{"formula": "GaAl6As7", "sg": "I-4m2", "case": "neutral Li interstitial, 28-atom cell, from the pure elements", "xc": "DFT (LDA)", "remark": "doubtful: it includes the strain energy of another functional's geometry", "formation energy [eV]": 0.16}
{"formula": "monoclinic Hf₄ZrS₄Se₆", "sg": "Cm, monoclinic", "xc": "r2SCAN+D3(BJ)", "average layer-to-layer distance [Å]": 6.108}
{"formula": "orthorhombic In₅PAs₂Sb₂", "sg": "Imm2, orthorhombic", "case": "(1 0 0) slab, t_film = 8.8 Å", "xc": "DFT (LDA)", "remark": "doubtful: it includes the strain energy of another functional's geometry", "E_surf [J m⁻²]": 0.58}
{"formula": "orthorhombic TiNb₂Si₆", "sg": "C222, orthorhombic", "xc": "SCAN+rVV10", "DOS near EF (about ±0.4 eV) [states/eV per atom]": 0.277}
{"formula": "trigonal Hf₂Nb₄CN₅", "sg": "P3m1, trigonal", "case": "neutral nitrogen vacancy (site 4 of 5), 48-atom supercell, elemental reference states", "xc": "DFT-HSE06", "remark": "doubtful: it includes the strain energy of another functional's geometry", "formation energy [eV]": 3.10}
{"formula": "Fe2Ni", "sg": "Pnma", "case": "(100) surface, 10.0 Å film", "xc": "DFT-PBEsol", "electron work function [eV]": 4.25}
{"formula": "tetragonal Y₂IrPd₃Ga₄", "sg": "P-4m2, tetragonal", "case": "neutral palladium vacancy (4-fold site), 30-atom supercell, elemental reference states", "xc": "r2SCAN+SOC", "remark": "doubtful: it includes the strain energy of another functional's geometry", "formation energy [eV]": 1.51}
{"formula": "Cs2HgF6", "sg": "Fm-3m", "xc": "SevenNet-0 (machine-learned potential)", "softest optical mode frequency at q = 0 (negative if unstable) [cm⁻¹]": -36.37}
{"formula": "monoclinic Ba₂Ca₃Ag₂", "sg": "C2/m, monoclinic", "case": "(1 1 0) slab, t_film = 8.4 Å", "xc": "optB86b-vdW", "remark": "doubtful: it includes the strain energy of another functional's geometry", "E_surf [J m⁻²]": 0.59}
{"formula": "tetragonal V₃Ag₂", "sg": "I4/mmm, tetragonal", "case": "iron at the vanadium position (8-fold site), on 1 of 15 sublattice sites", "xc": "PET-OMat-S (machine-learned potential)", "substitution energy [eV]": 0.08}
{"formula": "Ga2Ge2O7", "sg": "P21/c", "case": "(010) surface, 4.9 Å film", "xc": "DFT-HSE06", "ionization potential (IP) [eV]": 8.78}
{"formula": "monoclinic Zr₃NiSi₃", "sg": "C2/m, monoclinic", "xc": "vdW-DF-cx", "remark": "doubtful: it includes the strain energy of another functional's geometry", "formation energy from the elements [eV/atom]": -0.98}
{"formula": "alpha-Co₂Si", "case": "gold at the silicon position, on 1 of 8 sublattice sites", "xc": "DFT (LDA)", "DOS near EF (about ±0.4 eV) [states/eV per atom]": 1.190, "spin polarisation near the Fermi level [%]": -19.83, "net μ_spin per cell [μ_B]": 7.336, "maximum site-projected spin moment [μ_B]": 0.882}
{"formula": "rhombohedral Pd₂NiAu", "sg": "R-3m, rhombohedral", "case": "(10-10) slab, t_film = 6.4 Å", "xc": "DFT-HSE06", "remark": "doubtful: it includes the strain energy of another functional's geometry", "E_surf [J m⁻²]": 1.48}
{"formula": "monoclinic Hf₄S₇Se", "sg": "Cm, monoclinic", "case": "sheet, 2L", "xc": "rVV10", "energy of cleavage [J m⁻²]": 0.39}
{"formula": "CaPdAgSi2", "sg": "I-4m2", "case": "(100) surface, 4.2 Å film", "xc": "r2SCAN+D3(BJ)", "remark": "doubtful", "DOS near EF (about ±0.2 eV) [states/eV per atom]": 0.396}
{"formula": "orthorhombic Nb₂B₃", "sg": "Cmcm, orthorhombic", "case": "(0 0 1) slab, t_film = 6.2 Å", "xc": "DFT-r2SCAN", "E_surf [J m⁻²]": 3.18}
{"formula": "double perovskite Ba₂TmNbO₆", "xc": "DFT-r2SCAN", "spin polarisation near the Fermi level [%]": -100, "maximum site-projected spin moment [μ_B]": 1.885}
{"formula": "tetragonal Au₄Ag₃Al", "sg": "P4/mmm, tetragonal", "case": "(1 1 0) slab, t_film = 8.4 Å", "xc": "DFT-PBEsol", "electron work function [eV]": 4.72}
{"formula": "rhombohedral La₂PbI₂", "sg": "R-3m, rhombohedral", "case": "neutral lanthanum vacancy, supercell of 35 atoms", "xc": "rVV10", "net μ_spin per cell [μ_B]": 1, "maximum site-projected spin moment [μ_B]": 0.096}
{"formula": "tetragonal La₂Sb", "sg": "P4/nmm, tetragonal", "case": "(1 0 0) slab, t_film = 9.2 Å", "xc": "r2SCAN+SOC", "DOS near EF (about ±0.2 eV) [states/eV per atom]": 1.274}
{"formula": "Ba3CrO5", "sg": "I4/mcm", "case": "neutral Cr vacancy, 36-atom cell", "xc": "DFT-r2SCAN", "net μ_spin per cell [μ_B]": 2, "maximum site-projected spin moment [μ_B]": 0.830}
{"formula": "Gd4Sb3", "sg": "I-43d", "case": "Zr substituting for Gd, 1 in 16", "xc": "DFT-PBEsol", "substitution energy [eV]": 0.97}
{"formula": "TaAlSi", "sg": "P3212", "case": "(0001) surface, 9.0 Å film", "xc": "DFT-PBEsol", "E_surf [J m⁻²]": 2.19}